{"formula": "SrPbS2", "sg": "P4/mmm", "xc": "HSE", "calculated band gap [eV]": 1.34}
{"formula": "Ge₃P₅", "sg": "C2/m", "xc": "HSE", "volume per atom [Å³ per atom]": 25.3}
{"formula": "SnBi₄Pb₅GeTe₁₃", "sg": "P1", "xc": "r²SCAN", "compression modulus [GPa]": 26}
{"formula": "Sn₇Hf₃Pb₁₀O₃₀", "sg": "R3", "xc": "r2SCAN+rVV10", "volume per atom [Å³ per atom]": 13.6}
{"formula": "BiRbCs₂Te₃", "sg": "P2₁3", "case": "temperature: 300", "xc": "r2SCAN+rVV10", "LTC in the direction of easiest heat flow at 300 K from the phonon Boltzmann equation at the r2SCAN level [W/(m·K)]": 0.15, "lattice contribution to the thermal conductivity at 300 K (directional average, single isotope per element, r2SCAN + BTE) [W/(m·K)]": 0.15, "four-phonon contribution to the total scattering rate of heat-carrying phonons at 300 K (BTE, r2SCAN) [%]": 15.6, "r2SCAN BTE mean free path Λ_50 at 50% thermal conductivity accumulation at 300 K [nm]": 6.2, "lattice contribution to the thermal conductivity along a at 300 K (Boltzmann transport, r2SCAN functional) [W/(m·K)]": 0.15, "lattice thermal conductivity along the b axis at 300 K (BTE, r2SCAN) [W/(m·K)]": 0.15}
{"formula": "CuGe₃Si", "sg": "P3̄m1", "xc": "SCAN", "volume per atom [Å³ per atom]": 19.7}
{"formula": "Bi2SnTe4", "sg": "R-3m", "xc": "HSE06+D3", "calculated E_g (direct) [eV]": 0.61, "density ρ [g cm⁻³]": 7.79, "formation energy with respect to competing phases [meV per atom]": 0, "observed": "density 7.49 g/cm³ (trigonal, calculated from lattice parameters)"}
{"formula": "Al₄Ga₆O₁₅", "sg": "C2/m", "xc": "HSE", "calculated band gap [eV]": 4.14, "observed": "(Al0.4Ga0.6)2O3 (alloy, ε): optical gap 5.9 eV (direct gap assumed, mist-CVD film)"}